First-principles data

Calculations on NbWMo2Se8 (space group Pmm2) (-0.8% biaxial strain in the (010) plane) with PBE+D3(BJ) yield a lattice parameter a of 3.291 Å, a unit-cell edge length b of 12.65 Å, a lattice parameter c of 5.700 Å, a crystallographic density Dx of 7.699 g/cm3, a mean NN distance of 2.534 Å and a minimum first-shell distance around Mo of 2.529 Å.
Calculations on Ba2LaCu2TlO7 (space group Pmm2) with DFT (PBE) yield a V/N of 15.5 Å³/atom.